As on Si's site near the interface of SiO2 on Si0.75Ge0.25(001) strained to Si (1.2 Å into the amorphous SiO2 from interface 1, at a site bonded to 4 O) was studied in DFT-HSE06 (remark: one site in one model; includes a wider rearrangement of the stack; this method missed its lab check), where its trap energy E_T − E_V for the +1/0 transition, with respect to the Si0.75Ge0.25 valence band equals 0.32 eV, its E_CBM(Si0.75Ge0.25) − ε(+1/0) equals 0.59 eV, its (+1/0) charge transition level above the VBM of amorphous SiO2 equals 4.14 eV and its depth of the (+1/0) defect level below the conduction band edge of amorphous SiO2 equals 3.33 eV.